Computed values

Formula & Symmetry & System & Theory & Remark & Result \\
\hline
Mn2Fe2PtNi5 & P4mm & +1% uniaxial strain along [001] & DFT-PBE & - & D(E) averaged from about 0.2 eV below to about 0.2 eV above E$_F$ 1.011 states/eV per atom; near-E$_F$ spin polarization -40.57 %; highest spin moment of any atom 3.345 Bohr magnetons; energy relative to the unstrained structure 0.403 meV per atom; uniaxial stress (tension positive) 0.912 GPa \\
rock-salt EuO & - & +1% strain along the [111] axis, no transverse cell relaxation & PBE+U & doubtful: the result may owe much to the strain of another method's geometry & D(E) averaged from about 0.2 eV below to about 0.2 eV above E$_F$ 0.127 states/eV per atom; near-E$_F$ spin polarization 99.88 % \\
Ni3Zn3Ge2 & Pmm2 & +1.12% shear strain between [001] and [010] & DFT-PBEsol & - & D(E) averaged from about 0.2 eV below to about 0.2 eV above E$_F$ 0.388 states/eV per atom; energy relative to the unstrained structure 0.243 meV per atom; stress in shear 0.545 GPa \\
Ga$_2$Se$_2$Te & R3m & lattice parameters set to Sb$_2$Se$_2$Te values & r2SCAN+rVV10 & doubtful & D(E) averaged from about 0.2 eV below to about 0.2 eV above E$_F$ 0.308 states/eV per atom \\